DFT results

With RPBE + harmonic transition-state theory on rescaled rev-vdW-DF2 geometries and vibrations, we obtain for outward O diffusion at CoAl(110) (Al/Co termination) (the most weakly bound atom of an adsorbed layer of 10.3 O atoms/nm² (7 per cell), with the others left on the surface, from its most stable site up to 2.15 Å deep to that on the surface) (remark: not checked against measurements; metastable, as a structure with another adatom moved lies lower; magnetic, but relaxed without spin) a lg(k/s⁻¹) at 200 °C of 13.0, a lg(k/s⁻¹) at 300 °C of 13.1 and a lg(k/s⁻¹) at 400 °C of 13.1. With transition-state theory on r²SCAN+rVV10, we obtain for the reaction Si-CH3 + NH3 → Si-NH2 + CH4 of one molecule with one Si-CH3 bond in a-SiC:H with 42 at.% H (modeled as Si40C44H60) (at one 1.86 Å bond picked for a low product, with the attacked Si bonded to 4 C, and the leaving C to 3 H and 1 Si at angles of 107°, 113° and 114° to the bond) (remark: not checked against measurements; the glass is a bond-switching model; may be several orders of magnitude too high; no tunnelling or back reaction) a log10 of the first-order rate constant in s⁻¹ at 25 °C for a molecule adjacent to the bond of -29.4 and a log10 of the reaction rate per bond in s⁻¹ at 25 °C, in equilibrium with the gas at 1 bar of -45.4. Calculations on inward oxygen diffusion at Al3Ta(110) (Al-terminated) (the most weakly bound atom of an adsorbed layer of 10.0 O atoms/nm² (7 per cell), with the others left on the surface, from its most stable site up to 2.15 Å deep to that 2.15 to 5 Å deep) with RPBE + harmonic transition-state theory on rescaled rev-vdW-DF2 geometries and vibrations (remark: not checked against measurements; metastable, as a structure with another adatom moved lies over 1 eV lower) yield a lg(k/s⁻¹) at 200 °C of -7.7, a lg(k/s⁻¹) at 300 °C of -4.1 and a lg(k/s⁻¹) at 400 °C of -1.6. Calculations on outward migration of hydrogen at Rh(111) (the most weakly bound atom of an adsorbed layer of 14.2 H atoms/nm² (8 per cell), with the others left on the surface, from its most stable site up to 2.15 Å deep to that on the surface, no tunneling) with BEEF-vdW + harmonic transition-state theory on rescaled rev-vdW-DF2 geometries and vibrations (remark: not checked against measurements) yield a lg(k/s⁻¹) at 200 °C of 10.5, a lg(k/s⁻¹) at 300 °C of 10.9 and a lg(k/s⁻¹) at 400 °C of 11.2. With transition-state theory on r²SCAN+rVV10, we obtain for the reaction Si-CH3 + H2O → Si-OH + CH4 of one molecule with one Si-CH3 bond in organosilicate glass (SiCOH) with one methyl group to each Si (modelled as Si22C22O33H66) (at one 1.84 Å bond picked as typical, with the attacked Si bonded to 3 O and 1 C, and the leaving C to 3 H and 1 Si at angles of 111°, 111° and 111° to the bond) (remark: not checked against measurements; the glass is a bond-switching model; may be several orders of magnitude too high; no tunnelling or back reaction) a log10 of the first-order rate constant in s⁻¹ at 25 °C for a molecule adjacent to the bond of -25.8 and a log10 of the reaction rate per bond in s⁻¹ at 25 °C, in equilibrium with the gas at 1 bar of -25.8. Calculations on the gas-phase reaction Si(CH3)3(N(C(CH3)(NCH(CH3)2))(CH(CH3)2)) → Si(CH3)3(N(C(CH3)(NH))(CH(CH3)2)) + CH3CHCH2 with transition-state theory on r²SCAN-D4//PBE0-D3(BJ) with Lindemann falloff (remark: the same calculation in ωB97M-V missed its lab check on main-group rates) yield a common logarithm of the gas-phase rate coefficient in s⁻¹ at 300 °C, N2 pressure 100 Pa of -9.8. Calculations on subsurface O migration toward the Si-terminated (112) surface of tetragonal-phase WSi2 (1.2 O atoms/nm², from its most stable site up to 2.15 Å deep to that on the surface) with rev-vdW-DF2 + harmonic transition-state theory (remark: not checked against measurements; a host atom moved far off its site; almost no barrier, so only a formal rate) yield a lg(k/s⁻¹) at 200 °C of 12.8, a lg(k/s⁻¹) at 300 °C of 12.8 and a lg(k/s⁻¹) at 400 °C of 12.8. Calculations on the gas-phase reaction SiH2I2 → SiI2 + H2 with transition-state theory on r²SCAN-D4//PBE0-D3(BJ) with Lindemann falloff (remark: the same calculation in ωB97M-V missed its lab check on main-group rates) yield a common logarithm of the gas-phase rate coefficient in s⁻¹ at 300 °C, N2 pressure 100 Pa of -9.4. With transition-state theory on CCSD(T)//PBE0-D3(BJ) with Lindemann falloff, we obtain for the gas-phase reaction Al(C2H5)2(CH3) → AlH(C2H5)(CH3) + C2H4 (remark: the same calculation in ωB97M-V missed its lab check on main-group rates) a common logarithm of the gas-phase rate coefficient in s⁻¹ at 300 °C, N2 pressure 100 Pa of 0.4. Calculations on the gas-phase reaction SiH3Cl → SiHCl + H2 with transition-state theory on CCSD(T)//PBE0-D3(BJ) with Lindemann falloff (remark: the same calculation in ωB97M-V missed its lab check on main-group rates) yield a common logarithm of the gas-phase rate coefficient in s⁻¹ at 300 °C, N2 pressure 100 Pa of -11.5. With r²SCAN+rVV10 + harmonic transition-state theory on rescaled rev-vdW-DF2 geometries and vibrations, we obtain for inward C diffusion at Ru(10-10) (1.4 C atoms/nm², from its most stable site up to 2.15 Å deep to that 2.15 to 4.3 Å deep) a lg(k/s⁻¹) at 200 °C of -10.8, a lg(k/s⁻¹) at 300 °C of -6.7 and a lg(k/s⁻¹) at 400 °C of -3.8. With rev-vdW-DF2 + harmonic transition-state theory, we obtain for inward N diffusion at Pt(111) (2.1 N atoms/nm², from its most stable site on the surface to that up to 2.15 Å deep) a lg(k/s⁻¹) at 200 °C of 3.6, a lg(k/s⁻¹) at 300 °C of 5.2 and a lg(k/s⁻¹) at 400 °C of 6.4. Calculations on inward diffusion of O at the Cu(111) surface (2.0 O atoms/nm², from its most stable site up to 2.15 Å deep to that 2.15 to 4.3 Å deep) with BEEF-vdW + harmonic transition-state theory on rescaled rev-vdW-DF2 geometries and vibrations yield a lg(k/s⁻¹) at 200 °C of 1.5, a lg(k/s⁻¹) at 300 °C of 3.4 and a lg(k/s⁻¹) at 400 °C of 4.8. With BEEF-vdW + harmonic transition-state theory on rescaled rev-vdW-DF2 geometries and vibrations, we obtain for outward B diffusion at NiSi(111) (Ni/Si termination) (axes b < a < c, 1.3 B atoms/nm², from its most stable site 2.15 to 4.3 Å deep to that up to 2.15 Å deep) (remark: not checked against measurements; rough, as the saddle is mainly a motion of other atoms; the saddle leads to a state with a displaced host atom) a lg(k/s⁻¹) at 200 °C of 8.3, a lg(k/s⁻¹) at 300 °C of 9.1 and a lg(k/s⁻¹) at 400 °C of 9.7. With transition-state theory on r²SCAN+rVV10, we obtain for the reaction Si-N + HF → Si-F + H-N of one molecule with one Si-N bond in silicon-rich hydrogenated amorphous silicon nitride (SiN:H) with 13% H (modelled as Si52N56H16) (at one 1.75 Å bond picked as typical, with the attacked Si bonded to 4 N, and the leaving N to 3 Si at angles of 118° and 127° to the bond) (remark: not checked against measurements; the glass is a bond-switching model; may be several orders of magnitude too high; the attacked bond doesn't fully break; a higher saddle may lie on the way; no tunnelling or back reaction) a log10 of the first-order rate constant in s⁻¹ at 25 °C for a molecule adjacent to the bond of -15.6 and a log10 of the reaction rate per bond in s⁻¹ at 25 °C, in equilibrium with the gas at 1 bar of -15.6. With transition-state theory on r²SCAN+rVV10, we obtain for the reaction Si-N + HF → Si-F + H-N of one molecule with one Si-N bond in Si4O5N2 glass (at one 1.73 Å bond picked as typical, with the attacked Si bonded to 2 O and 2 N, and the leaving N to 3 Si at angles of 131° and 131° to the bond) (remark: not checked against measurements; a learned potential made the glass; may be several orders of magnitude too high; the highest of 2 saddles; rough, as the saddle's unstable mode wasn't resolved; the attacked bond doesn't fully break; a higher saddle may lie on the way; no tunnelling or back reaction) a log10 of the first-order rate constant in s⁻¹ at 25 °C for a molecule adjacent to the bond of -9.9 and a log10 of the reaction rate per bond in s⁻¹ at 25 °C, in equilibrium with the gas at 1 bar of -9.9. With transition-state theory on r²SCAN+rVV10, we obtain for the reaction Si-O + HF → Si-F + H-O of one molecule with one Si-O bond in amorphous SiOₓ with x = 1.5 (modelled as Si44O66) (at one 1.64 Å bond picked as typical, with the attacked Si bonded to 4 O, and the leaving O to 2 Si at an angle of 124° to the bond) (remark: not checked against measurements; the glass is a bond-switching model; may be several orders of magnitude too high; the highest of 2 saddles; no tunnelling or back reaction) a log10 of the first-order rate constant in s⁻¹ at 25 °C for a molecule adjacent to the bond of -13.0 and a log10 of the reaction rate per bond in s⁻¹ at 25 °C, in equilibrium with the gas at 1 bar of -13.0. With rev-vdW-DF2 + harmonic transition-state theory, we obtain for inward diffusion of H at the Si-terminated C54-TiSi2(111) surface (axes a < b < c, the most weakly bound atom of an adsorbed layer of 10.3 H atoms/nm² (7 per cell), with the others left on the surface, from its most stable site on the surface to that up to 2.15 Å deep, no tunneling) (remark: not checked against measurements; the clean surface is partly reconstructed; the shallow and deep sites lie at nearly one depth; the layer reconstructs the surface, and other reconstructions may be lower) a lg(k/s⁻¹) at 200 °C of 1.5, a lg(k/s⁻¹) at 300 °C of 3.5 and a lg(k/s⁻¹) at 400 °C of 5.0. With transition-state theory on ωB97M(2)//PBE0-D3(BJ) with Lindemann falloff, we obtain for the gas-phase reaction Al(N(CH3)2)Br2 → AlHBr2 + CH3NCH2 (remark: the same calculation in ωB97M-V missed its lab check on main-group rates; the saddle lies below the separated products) a common logarithm of the gas-phase rate coefficient in s⁻¹ at 300 °C, N2 pressure 100 Pa of -2.1. With transition-state theory on CCSD(T)//PBE0-D3(BJ) with Lindemann falloff, we obtain for the gas-phase reaction CH3CHNH → CH3CN + H2 (remark: the same calculation in ωB97M-V missed its lab check on main-group rates) a common logarithm of the gas-phase rate coefficient in s⁻¹ at 300 °C, N2 pressure 100 Pa of -22.0. Calculations on the gas-phase reaction Ti(N(CH3)2)2Cl2 → TiH(N(CH3)2)Cl2 + CH3NCH2 with transition-state theory on r²SCAN-D4//PBE0-D3(BJ) with Lindemann falloff (remark: the same calculation in ωB97M-V missed its lab check on main-group rates; the saddle lies below the separated products) yield a common logarithm of the gas-phase rate coefficient in s⁻¹ at 300 °C, N2 pressure 100 Pa of -6.2. With transition-state theory on ωB97M-V//PBE0-D3(BJ) with Lindemann falloff, we obtain for the gas-phase reaction tmeda → CH3N(CH3)CHCH2 + HN(CH3)2 (tmeda: tetramethylethylenediamine) (remark: this method missed its lab check on main-group rates) a common logarithm of the gas-phase rate coefficient in s⁻¹ at 300 °C, N2 pressure 100 Pa of -10.1. Calculations on the reaction Si-N + H2O → Si-OH + H-N of one molecule with one Si-N bond in Hf2Si2O5N2 glass (at one 1.78 Å bond picked for a low transition state and for a low product, with the attacked Si bonded to 3 O and 1 N, and the leaving N to 3 Si at angles of 116° and 120° to the bond) with transition-state theory on r²SCAN+rVV10 (remark: not checked against measurements; a learned potential made the glass; may be several orders of magnitude too high; the search is unsure in glasses with a metal; rough, as the saddle's unstable mode wasn't resolved; no tunnelling or back reaction) yield a log10 of the first-order rate constant in s⁻¹ at 25 °C for a molecule adjacent to the bond of 11.0 and a log10 of the reaction rate per bond in s⁻¹ at 25 °C, in equilibrium with the gas at 1 bar of 9.1. With RPBE + harmonic transition-state theory on rescaled rev-vdW-DF2 geometries and vibrations, we obtain for inward diffusive transport of carbon at the stepped (321)-oriented Mo surface (1.8 C atoms/nm², from its most stable site on the surface to that up to 2.15 Å deep) a lg(k/s⁻¹) at 200 °C of -5.6, a lg(k/s⁻¹) at 300 °C of -2.4 and a lg(k/s⁻¹) at 400 °C of -0.1. With transition-state theory on PBE0-D3(BJ) with Lindemann falloff, we obtain for the gas-phase reaction Al(dmap)(CH3)2 → Al(CH3N(CH3)CH2CH(CH2)O)(CH3) + CH4 (dmap: 1-dimethylamino-2-propoxide) (remark: the same calculation in ωB97M-V missed its lab check on main-group rates) a common logarithm of the gas-phase rate coefficient in s⁻¹ at 300 °C, N2 pressure 100 Pa of -12.2. Calculations on the gas-phase reaction cyclo[C(CH2CH3)CH2CH2CH2CH] → cyclo[C(CH2CH3)CHCH2CHCH] + H2 with transition-state theory on r²SCAN-D4//PBE0-D3(BJ) with Lindemann falloff (remark: the same calculation in ωB97M-V missed its lab check on main-group rates) yield a common logarithm of the gas-phase rate coefficient in s⁻¹ at 300 °C, N2 pressure 100 Pa of -7.5. With transition-state theory on ωB97M(2)//PBE0-D3(BJ) with Lindemann falloff, we obtain for the gas-phase reaction SiH3OH → SiHOH + H2 (remark: the same calculation in ωB97M-V missed its lab check on main-group rates) a common logarithm of the gas-phase rate coefficient in s⁻¹ at 300 °C, N2 pressure 100 Pa of -12.2. Calculations on the reaction Si-CH3 + HCl → Si-Cl + CH4 of one molecule with one Si-CH3 bond in amorphous organosilicate dielectric (SiCOH) averaging 0.33 methyl groups per silicon atom (simulated as Si30C10O55H30) (at one 1.84 Å bond picked for a low transition state, with the attacked Si bonded to 3 O and 1 C, and the leaving C to 3 H and 1 Si at angles of 111°, 111° and 111° to the bond) with transition-state theory on r²SCAN+rVV10 (remark: not checked against measurements; the glass is a bond-switching model; may be several orders of magnitude too high; no tunnelling or back reaction) yield a log10 of the first-order rate constant in s⁻¹ at 25 °C for a molecule adjacent to the bond of -20.6 and a log10 of the reaction rate per bond in s⁻¹ at 25 °C, in equilibrium with the gas at 1 bar of -20.9. Calculations on the gas-phase reaction Si(CH3)3(OC(CH3)(CHC(CH3)(O))) → Si(CH3)3(OH) + CH3C(O)CHCCH2 with transition-state theory on CCSD(T)//PBE0-D3(BJ) with Lindemann falloff (remark: the same calculation in ωB97M-V missed its lab check on main-group rates) yield a common logarithm of the gas-phase rate coefficient in s⁻¹ at 300 °C, N2 pressure 100 Pa of -15.6. Calculations on the gas-phase reaction Al(C2H5)Cl2 → AlHCl2 + C2H4 with transition-state theory on ωB97M-V//PBE0-D3(BJ) with Lindemann falloff (remark: this method missed its lab check on main-group rates) yield a common logarithm of the gas-phase rate coefficient in s⁻¹ at 300 °C, N2 pressure 100 Pa of -1.9. With transition-state theory on r²SCAN+rVV10, we obtain for the reaction Al-O + CH3OH → Al-OCH3 + H-O of one molecule with one Al-O bond in Al2O3 glass (at one 1.73 Å bond picked for a low transition state, with the attacked Al bonded to 4 O, and the leaving O to 3 Al at angles of 127° and 134° to the bond) (remark: not checked against measurements; a learned potential made the glass; other bonds change too; may be several orders of magnitude too high; the search is unsure in glasses with a metal; includes the molecule's move from another atom, where it may react more easily; the attacked bond doesn't fully break; no tunnelling or back reaction) a log10 of the first-order rate constant in s⁻¹ at 25 °C for a molecule adjacent to the bond of 8.9. Calculations on the reaction Hf-O + H2 → Hf-H + H-O of one molecule with one Hf-O bond in HfO2 glass (at one 1.91 Å bond picked for a low product, with the attacked Hf bonded to 6 O, and the leaving O to 2 Hf at an angle of 140° to the bond) with transition-state theory on r²SCAN+rVV10 (remark: not checked against measurements; a learned potential made the glass; other bonds change too; the search is unsure in glasses with a metal; includes the molecule's move from another atom, where it may react more easily; the attacked bond doesn't fully break; no tunnelling or back reaction) yield a log10 of the first-order rate constant in s⁻¹ at 400 °C for a molecule adjacent to the bond of 6.9 and a log10 of the first-order rate constant in s⁻¹ at 900 °C for a molecule adjacent to the bond of 9.4.